Simulation summary

RPBE on rescaled rev-vdW-DF2 geometries gives Ta in place of one Ir atom 0.3 Å below the Al/Ir-terminated IrAl(110) surface (remark: the same calculation in rev-vdW-DF2 missed its lab check on pure metals) a substitution energy of Ta for Ir relative to bulk Ta and bulk Ir of 1.40 eV and a segregation energy relative to the equivalent site 4.4 Å below the surface (negative if this site is favored) of -1.42 eV. r2SCAN+rVV10 on rescaled rev-vdW-DF2 geometries predicts that the NiSi(111) slab with one B atom substituted at the Si site 2.5 Å below its Ni/Si-terminated surface (axes chosen so that b < a < c) (remark: the same calculation in rev-vdW-DF2 missed its lab check on pure metals) has a formation energy of substitutional B at the Si site relative to BH3(g) − 3/2 H2(g) and Si(s) of 0.30 eV and a segregation energy relative to the equivalent site 4.9 Å below the surface (negative if this site is favored) of -0.05 eV. rev-vdW-DF2 gives substitutional F on the Si site 4.6 Å below the Si/Ti-terminated C54-TiSi2(131) surface (c > b > a cell setting) (remark: this method missed its lab check on pure metals) a substitution energy of F for Si (F referenced to gas-phase HF minus ½ H2, Si to solid Si) of 1.89 eV. BEEF-vdW on rescaled rev-vdW-DF2 geometries gives W substituting for one Mo atom 4.0 Å beneath the stepped Mo(321) surface (remark: the same calculation in rev-vdW-DF2 missed its lab check on pure metals) a substitution energy of W for Mo relative to bulk W and bulk Mo of 0.01 eV.